compound & case & functional & remark & C_Q(¹¹⁵In) [MHz] & asymmetry η$_{Q}$ of the quadrupole coupling tensor \\
\hline
InGaZnO$_{4}$ in the amorphous phase & In atom (bonded to 5 O; 3.20 Å from the defect) at an O vacancy holding two H (charge +2; as one H on metal and a hydroxyl; the missing O was bonded to 1 In, 1 Ga and 1 Zn; nearest metals Zn at 1.9 Å, Ga at 2.0 Å, In at 2.5 Å, Ga at 2.7 Å and Ga at 3.1 Å) & r2SCAN & such values missed their lab check, which had only other elements; a learned potential made the glass; the sign means little, as η is near 1 & 186 & 0.98 \\